Calculated properties

O vacancy near the interface of amorphous Al2O3 on monolayer MoS2, 4.8 Å deep in the a-Al2O3 layer measured from interface 2, bonded to 3 Al | HSE06+D3(BJ) (remark: one site in one model; one charge is only metastable; this method missed its lab check; includes rebonding) | unrelaxed 0 → +1 transition level above the valence band of monolayer MoS2: 1.28 eV | Franck-Condon shift in the final state of the 0 → +1 charge transition: 1.82 eV | total mass-weighted displacement, +1/0: 4.5 amu^½ Å